Computed values

Q: What does r²SCAN+U give for Mo2 Nd2 O7 in I4_1/a?
A: The Nd RMS displacement per axis at 298 K is 0.082 Å, the Mo RMS displacement per axis at 298 K is 0.055 Å and the O RMS displacement per axis at 298 K is 0.077 Å.